Calculations on AuAg4Pd5Mg2 in Cm, no. 8 with MS-PBEl (remark: doubtful: it includes the strain energy of another functional's geometry) yield an energy relative to the composition-weighted average of Mg2Pd5Au5 and Mg2Pd5Ag5 in their C2/m forms of -4.718 meV per atom.
Calculations on N-site P in a sheet of HfNAt (1 of 8 replaced) with PET-MAD-S 1.6 (machine-learned potential) yield a substitutional energy of 3.3 eV.
With MS-B86bl, we obtain for vanadium-site Pb in scheelite scandium vanadate (1 of 4 replaced) a net magnetic moment of the simulation cell (spin only) of 1 μ_B and a largest local magnetic moment (spin contribution) of 0.198 μ_B.
Calculations on GaAl3Ca2B4O14 in R3, no. 146 with DFT-r2SCAN yield a density of 2.598 g/cm^3, an average nearest-neighbor distance of 1.537 Å, a lattice constant a of 4.843 Å, a c lattice constant of 47.02 Å, a mean Al–neighbor distance (4 nearest neighbors) of 1.754 Å and a mean Ga–neighbor distance (4 nearest neighbors) of 1.837 Å.
Calculations on a sheet of SnSe5 in C2/m (4 layers) with HSE06+D3 yield an average nearest-neighbor distance of 2.645 Å, an out-of-plane distance between the outermost atoms of 21.90 Å and a mean layer spacing of 6.257 Å.
With MACE-MPA-0 (machine-learned potential), we obtain for Ta6TiZr3Si8 in P1, no. 1 an incompressibility of 192 GPa.
Calculations on wurtz-stannite SnCdAg2S4 with PET-OMAD-S (machine-learned potential) yield a Voigt–Reuss–Hill shear modulus of 15.47 GPa, a Young's modulus (Voigt–Reuss–Hill average) of 42.63 GPa, a highest zone-center phonon frequency of the computed cell of 338.4 cm-1, a Poisson's ratio from the Hill-averaged bulk and shear moduli of 0.378, a polycrystalline longitudinal sound velocity of 3.962 km s⁻¹ and a transverse sound velocity v_t of the polycrystalline aggregate of 1.755 km s⁻¹.
Calculations on O-site S (next to 2 Al and 2 Mg) in CaTi2O4-type magnesium aluminum oxide (1 of 40 replaced) with vdW-DF-cx (remark: doubtful: it includes the strain energy of another functional's geometry) yield a substitutional energy of 5.9 eV.
Calculations on GaAlV4 in Cmmm, no. 65 with MS1 yield a theoretical VBM–CBM gap of 0.0 eV.
With DFT-HSE06, we obtain for Y3AcCs4Te8 in C2/m, no. 12 a theoretical VBM–CBM gap of 2.2 eV.
Calculations on Mo-site Au in A15 Mo3Ge (1 of 24 replaced) with PET-OMat-S (machine-learned potential) yield a substitutional energy of 2.4 eV.
Calculations on Sb-site vanadium (3-fold site) in stibnite antimony sulfide in Pnma, no. 62 (6.25% V-doped) with DFT-HSE06 yield a theoretical largest energy gap near the Fermi level of 1.531 eV, a theoretical energy gap between occupied and unoccupied states of 1.531 eV, a net magnetic moment of the simulation cell (spin only) of 2 μ_B and a largest local magnetic moment (spin contribution) of 1.887 μ_B. In the lab, undoped Sb2S3 (Pnma) shows a band gap of 1.7 eV (0 K).
Calculations on the (101) YB2C2 surface in I4/mcm, no. 140 (film 12.7 angstroms in thickness) with WC yield an electronic density of states near the Fermi level (within about 0.2 eV) of 0.158 states/eV per atom.
Calculations on Nb-site Ni in rhombohedral perovskite potassium niobium oxide (11.1% Ni-doped) with DFT-PBEsol yield a largest local magnetic moment (spin contribution) of 0.044 μ_B.
Calculations on FeY2C2 in C2/m, no. 12 with DFT-r2SCAN (remark: doubtful) yield a frequency of the lowest Γ-point optical mode (negative values denote imaginary frequencies) of 125.7 cm-1.
With DFT (LDA), we obtain for the (110) In3Se2S2 surface in C2/m, no. 12 (film 11.1 angstroms in thickness) an electronic density of states near the Fermi level (within about 0.2 eV) of 0.253 states/eV per atom.